Simulation summary

1. 2×1-reconstructed Si(001) with unrebonded SB steps, otherwise H-terminated, reaction AsH3(g) → AsH2* + H* (dissociative adsorption) at two neighbouring atoms of a step's edge (bare Si and bare Si), cell cross-section 4.73 nm² parallel to the surface: r2SCAN+rVV10 d(As-Si) of the new bond, product 2.39 angstrom, d(H-Si) of the new bond, product 1.50 angstrom
2. clean Si(001)-(2×1) with one top-layer Ge neighbour that is not bonded to the reaction site, at the nearest like site, reaction AsH3(g) → AsH2* + H* (dissociative adsorption) at the two atoms of one dimer (bare Si and bare Si), cell cross-section 2.36 nm² parallel to the surface: r2SCAN+rVV10 d(As-Si) of the new bond, product 2.38 angstrom, d(H-Si) of the new bond, product 1.49 angstrom